## diffusion of the interstitial H in bulk tetragonal WSi2
r2SCAN results
remark: this method missed its lab check
migration energy (E_m): 0.31 eV

## SiCl3 on Si-terminated Mo3Si(110) with 11.8 O atoms per nm² preadsorbed, A = 1.35 nm²
RPBE//rev-vdW-DF2 results
remark: the same calculation in rev-vdW-DF2 missed its lab check on clean surfaces; the surface itself rearranges; the layer has a lower arrangement that the search missed
E_form (ref. HCl(g), SiH4(g), H2(g)): -1.70 eV

## single quintuple layer of Al2S2Se in the α-In2Se3 type with S-Al-Se-Al-S atomic sheets from the bottom, uniform polarization reversal at fixed lattice, at the transition state
r2SCAN+rVV10 results
remark: not checked against measurements
length of the shortest Al–S bond at the 6-coordinated Al site: 2.30 Å
maximum Al–S bond length for Al with coordination number 6: 2.36 Å
length of the shortest Al–Se bond at the 6-coordinated Al site: 2.34 Å
maximum Al–Se bond length for Al with coordination number 6: 3.45 Å

## AlSb (F-43m) with Se on 1.56% of the Sb sites (2.7×10²⁰ cm⁻³), periodic array of neutral dopants, at the undoped r2SCAN+rVV10 lattice, no spin-orbit coupling
TASK on r2SCAN geometries results
remark: not checked against measurements; its carriers are neither clearly free nor bound
change in VBM energy due to doping, with the host atom cores as reference: -0.023 eV
unfolded weight at the valence band edge E_v: 98 %
Se character of the VBM: 0.3 %

## bare a-Al2O3, one impact of a neutral 25 eV Ar atom, 0° incidence, aimed 0.1 Å from the midpoint of the widest opening between the uppermost atoms, line of flight 0.60 Å from an O atom lying 1.6 Å beneath the top and 1.78 Å from an Al atom lying 1.7 Å beneath the top, T_slab = 0 K, depths below the topmost host atom (negative above)
r2SCAN molecular dynamics results
remark: the total energy wasn't well conserved; one trajectory, not a mean; a learned potential made the glass
kinetic energy of the target slab 1.2 fs into the simulation: 0.00 eV
kinetic energy of the target slab 7.1 fs into the simulation: 0.00 eV
kinetic energy of the target slab 13.1 fs into the simulation: 0.07 eV
kinetic energy of the target slab 19.6 fs into the simulation: 2.52 eV
kinetic energy of the target slab 21.2 fs into the simulation: 4.15 eV
kinetic energy of the target slab 29.7 fs into the simulation: 9.85 eV

## Ta2C (P-3m1), Hf migration by the vacancy mechanism, on Ta's site, paired with a vacancy of Ta
optB86b-vdW on r2SCAN geometries results
remark: not checked against measurements; activation energies built on it missed their lab check
activation energy for migration within the (001) plane: 3.30 eV
upper bound on the migration barrier for three-dimensional diffusion: 5.88 eV
highest saddle-point energy for solute jumps, relative to the most stable solute–vacancy pair: 2.07 eV

## second intermediate in the F⁻-mediated aqueous cleavage of the Ge-Si bond of the SiGe model cluster GeH2(SiH3)-SiH3, 6 further explicit waters, etchant at 1 mol/L, direct path with no adduct; at this point: with the bond broken and a new group on the center
B3LYP-D4/C-PCM results
internuclear distance of the scissile Ge–Si bond to the leaving group: 4.967 Å

## amorphous phase of InGaZnO4 (270 K/ps quench), O atom (neighbours Ga at 1.84 Å (which has 4 O), Zn at 1.97 Å (4 O), In at 2.08 Å (6 O)), quenched structure 6, no defects, broadening of 1 eV, energy axis shifted so the ZnO peak matches experiment
r2SCAN with a full core hole results
remark: not checked against measurements; a learned potential made the glass
oxygen K-edge photoabsorption cross section at peak 1 of 3: 1.07 Mb
X-ray absorption cross-section σ at the 2nd of 3 O K-edge peaks: 0.68 Mb
maximum cross-section of the 3rd of 3 peaks in the O K-edge absorption spectrum: 0.60 Mb

## HfO2(-111) (monoclinic, hydroxylated, 2.3 terminal OH nm⁻² + 2.3 bridging OH nm⁻²), surface O atom (bonded to 3 Hf, and to Si of the adsorbate; 1.3 Å below the adsorbate-free surface's top heavy atom) beside the adsorbed product of the step O-Si(OEt)3* + H2O → O-Si(OH)(OEt)2* + EtOH (earlier: Si(OEt)4 binds at O-H and loses OEt as EtOH), surface coverage 0.76 nm⁻²
HSE06 ΔSCF on r2SCAN+rVV10 geometries results
remark: its lab check passed, but had no case like this; the product may have lower forms
binding energy E_b of the oxygen 1s level with respect to the vacuum level of the surface without adsorbates (calibrated to one measured line): 535.46 eV
O 1s binding energy shift relative to the substrate peak: 0.27 eV

## a-In–Ga–Zn–O with cation ratio In:Ga:Zn = 3:1:1, O atom (neighbours Zn at 1.95 Å (which has 4 O), In at 2.11 Å (5 O), In at 2.15 Å (6 O), In at 2.20 Å (6 O); 2.27 Å from the defect) at an O vacancy with one H 3.9 Å away (charge +1; as H on metal; the missing O was bonded to 1 In and 3 Zn; the metals nearest to the vacant site are Zn at 2.0 Å, Zn at 2.1 Å, Zn at 2.4 Å, In at 2.5 Å and In at 3.0 Å)
r2SCAN ΔSCF results
remark: not checked against measurements; a learned potential made the glass; without the cell's charged background, about 0.2 eV higher per unit of positive charge
core-electron binding energy shift ΔCEBE of O 1s from the O mean in the defect-free film: 0.41 eV

## wurtzite AlN (P63mc), Be on Al's site next to Zn on Al's site, charge +1, spin 3/2, about Cs symmetry, nucleus: Al with 4 N at 1.87 to 1.92 Å, 3.79 Å from the atom with the most spin, mean of 2 alike
PBEsol on HSE06 geometries results
remark: a lower, rearranged state exists; a state with opposed spins is lower; the ground state is unsure; not a gapped ground state in this method
e²qQ/h of ²⁷Al: 3.52 MHz
N↑ − N↓ in the atom's Voronoi cell: 0.001 electrons

## uncoated rutile-phase GeO2(110), ordered monolayer of the amine C8H19N (R-NH2 → RNH2*, R = octyl), packing density 2.8 molecules/nm², 1 per supercell
BEEF-vdW on rev-vdW-DF2 geometries results
remark: not checked against measurements; sensitive to the slab's thickness
energy of reaction per attached molecule starting from the unfunctionalised substrate and the gas (negative if downhill): -1.85 eV

## a-InZnO (In:Zn = 1:3), O atom (bonded to 4 Zn; 3.68 Å from the defect) at interstitial H (charge -1; as a hydroxyl; nearest metals Zn at 2.4 Å, Zn at 2.9 Å, In at 2.9 Å, Zn at 2.9 Å and In at 3.0 Å)
r2SCAN results
remark: not checked against measurements; a learned potential made the glass; it may ionize in a larger cell; metals trap two of the electrons, and in HSE06 such forms are almost never as stable as charge +1; includes a lasting rearrangement of the glass; without the cell's charged background, about 0.2 eV higher per unit of positive charge; with the core hole its sign may differ
initial-state O 1s core-level shift (CLS) from the mean O binding energy in the defect-free film: -0.14 eV
initial-state ΔBE(O 1s) vs. the same atom without the defect: 0.27 eV

## amorphous In-Ga oxide (In:Ga = 2:1), O atom (bonded to 1 In and 2 Ga; to 2 In and 2 Ga without the defect; 2.09 Å from the defect) at interstitial H (charge -1; as a hydroxyl; nearest metals Ga at 2.5 Å, In at 2.6 Å, In at 2.7 Å, Ga at 2.8 Å and In at 3.5 Å)
LAK on r2SCAN geometries results
remark: such values missed their lab check; a learned potential made the glass; it may ionize in a larger cell; metals trap two of the electrons, and in HSE06 such forms are almost never as stable as charge +1
C_Q (e²qQ/h) of ¹⁷O: -4.06 MHz

## 4-atom Nb cluster on the Pt(111) surface, most stable configuration found, no reaction with the surface
r2SCAN+rVV10 results
remark: this method missed its lab check; the program warned about an electronic state
cluster binding energy per atom vs. separated adatoms on the surface (positive = bound): -0.47 eV
energy cost of splitting off one atom as an isolated adatom: -0.44 eV
energy per atom relative to the bulk metal: 0.23 eV
E_bind per atom, free-atom reference (positive = stable): 6.53 eV
splitting energy into 2-atom + 2-atom adsorbed clusters: -0.01 eV

## hexagonal lanthanum(III) oxide (No. 164), manganese substituting for lanthanum (Mn_La), charge +2, spin 1, about C3v symmetry, nucleus: O with 6 La at 2.46 to 2.86 Å, 5.83 Å from the atom with the most spin, mean of 3 alike
r2SCAN on HSE06 geometries results
C_Q(¹⁷O): 0.66 MHz
N↑ − N↓ in the atom's Voronoi cell: 0.003 electrons

## a-In–Ga–Zn–O with cation ratio In:Ga:Zn = 2:3:1, O atom (bonded to 1 Ga and 2 Zn; 3.37 Å from the defect) at an O vacancy holding two H (charge 0; as two H on metals; the missing O was bonded to 2 In and 1 Ga; nearest metals Ga at 1.8 Å, In at 2.1 Å, In at 2.5 Å, Ga at 3.0 Å and Zn at 3.0 Å)
r2SCAN results
remark: not checked against measurements; a learned potential made the glass; with the core hole its sign may differ
initial-state O 1s core-level shift (CLS) from the mean O binding energy in the defect-free film: -0.71 eV
initial-state ΔBE(O 1s) vs. the same atom without the defect: -0.07 eV

## 2H-MoSe2 (P63/mmc) substitutionally doped with sulfur to 3.2×10²⁰ cm⁻³ (1% of the selenium sites), layered crystal in bulk form, neutral dopant superlattice, r2SCAN+rVV10 cell parameters of the undoped host, SOC excluded
TASK on r2SCAN+rVV10 geometries results
remark: not checked against measurements
number of itinerant carriers in the host bands per dopant: 0.00

## a-InZnO (In:Zn = 1:2), O atom (bonded to 1 In and 3 Zn; 3.05 Å from the defect) at two interstitial H from a split H2 (charge 0; as one H on metal and a hydroxyl; the metals nearest to either H are Zn at 1.6 Å, Zn at 2.4 Å, Zn at 2.4 Å, Zn at 2.5 Å and In at 2.6 Å)
LAK on r2SCAN geometries results
remark: such values missed their lab check; a learned potential made the glass
C_Q (e²qQ/h) of ¹⁷O: 2.59 MHz

## reaction SiH3CH3* → CH3* + SiH3* on Si-terminated CoSi2(111) precovered with 2.7 Me-amd per nm², 1.49 nm² cell, Me-amd: N,N'-dimethylacetamidinate
harmonic transition-state theory on r2SCAN+rVV10//rev-vdW-DF2 results
remark: the same calculation in rev-vdW-DF2 missed its lab check on clean surfaces' barriers; the layer rearranges into a lower form than its reference; the layer has a lower arrangement that the search missed; counts from the reactant's rearranged layer; the top may be too high, as its layer is in a higher form than the reactant's; the barrier may be too low, as DFT didn't follow the whole path
log10(k_f/s⁻¹) at 200 °C: -9.0
log10(k_f/s⁻¹) at 300 °C: -5.1
log10(k_f/s⁻¹) at 400 °C: -2.4

## WS2, 5 layers, stacking sequence AbA/BcB/CaC/AcA/CbC, stacking sequence read from the bottom up, capital letters denote anions
rev-vdW-DF2 results
remark: not checked against measurements; this method probably binds layers somewhat too strongly
areal binding energy per interlayer interface: 22.63 meV/Å^2

## c-indium sesquioxide, technetium substituting for indium (Tc_In), 6-coordinate In site, mean In–O bond length 2.18 Å, spin-only moments 2 μB (charge +2) and 3 μB (charge +1), charge +2 in a higher-lying local minimum
r2SCAN results
remark: the host also self-traps holes; such energies were too low in their lab check
vertical optical ionization energy, hole to the valence band, initial charge state +2: 1.22 eV

## isolated Pt adatom on Rh(111) at an A step (square microfacet)
transition-state theory on RPBE with PBEsol's prefactor results
remark: the same calculation in r2SCAN+rVV10 missed its lab check on barriers
downhill hop rate across the step edge, per path, 25 °C: 28000 s⁻¹
downhill hop rate across the step edge, per path, 100 °C: 1e+06 s⁻¹
downhill hop rate across the step edge, per path, 250 °C: 5.9e+07 s⁻¹
downhill hop rate across the step edge, per path, 400 °C: 5.6e+08 s⁻¹

## the aqueous cleavage of the Si-N bond of Si(NH2)3-NH2 (a cluster model of silicon nitride) by water, no further explicit waters, etchant at 1 mol/L, associative path
DLPNO-CCSD(T)/CBS//B3LYP-D4 plus ωB97M-V/SMD solvation results
remark: this method missed its lab check; ωB97M-V's Si-N barriers are far below those from measured etch rates
Gibbs free energy barrier at 25 °C (largest rise from the reactants or any preceding minimum): 103.4 kJ mol⁻¹
base-10 logarithm of the per-bond Eyring rate (s⁻¹) in neat water at 25 °C: -5.3